Computed values

- rock-salt ScBi in Fm-3m, -0.5% uniaxial strain along [111]: PBE (remark: without LO-TO splitting) highest zone-center phonon frequency 182 cm-1
- Cu5NiSn2 in Pm, monoclinic: PET-OMat-S (machine-learned potential) volume 14.1 Å³/atom
- HgZnSe2 in R3m, rhombohedral, (0001)-plane biaxial strain: +2%: Stillinger-Weber (force field) lowest optical phonon at the zone centre (negative if imaginary) 54.45 cm⁻¹
- PdNiB2 in Pmn21, orthorhombic, keeping the FeNiB2 lattice: PBEsol mean distance to the nearest neighbour 1.920 Å, mean distance from the Pd site to its 7 nearest neighbours 2.196 Å
- Ti2Si2S4TeSe3, 2D form: PBE mean distance to the nearest neighbour 2.414 Å, height between the outermost atoms 3.173 Å, lattice constant a 6.774 Å, lattice constant b 12.45 Å, mean distance from the Ti site to its 6 nearest neighbours 2.539 Å
- PbGeCTe, 2D form, ε_biax = +2% in plane: PBEsol (remark: doubtful) work function 3.49 eV
- MgLa2SiO6 in P4/mmm: AM05 theoretical band gap 3.11 eV
- Li6S2HI in C2, monoclinic: optB88-vdW theoretical smallest direct gap 4.002 eV
- AgIn in P-6m2, hexagonal, (11-20)-plane biaxial strain: +2%: LDA density of states within about 0.2 eV of the Fermi level 0.264 states/eV per atom, mean Fermi velocity 11.97 10⁵ m/s, mean in-plane stress, positive in tension 0.580 GPa
- cubic potassium bismuthide, uniaxial ε_[110] = +2%, ε_⊥ = 0: PBEsol theoretical band gap 0.18 eV
- Ag2HfMoF12 in Cmmm, orthorhombic, under uniaxial strain of +1% in the [010] direction: rev-vdW-DF2 volume 15.8 Å³/atom
- Sc3InAlN5 in R3m, rhombohedral: PBEsol hole mass (harmonic mean over directions) 0.513 m_e